Calculated properties

monoclinic hafnium dioxide, carbon–titanium complex (C_O–Ti_Hf), global-minimum configuration found for each charge state by HSE06 (remark: not checked against measurements) => lowest principal elastic dipole moment at charge -2 and EF = Ev (positive sign: defect expands the lattice) -3.1 eV, middle eigenvalue of the elastic dipole tensor, charge state -2, EF at the valence band maximum (positive for lattice expansion) 0.5 eV, highest elastic dipole principal value for the defect with charge -2, Fermi level at the top of the valence band (expansion positive) 8.0 eV
3C-carborundum, interstitial nitrogen atom, lowest-energy structure on the migration pathway by PBEsol (remark: not checked against measurements) => lowest principal elastic dipole moment at charge +1 and EF = Ev (positive sign: defect expands the lattice) 8.5 eV, middle eigenvalue of the elastic dipole tensor, charge state +1, EF at the valence band maximum (positive for lattice expansion) 11.5 eV, highest elastic dipole principal value for the defect with charge +1, Fermi level at the top of the valence band (expansion positive) 23.5 eV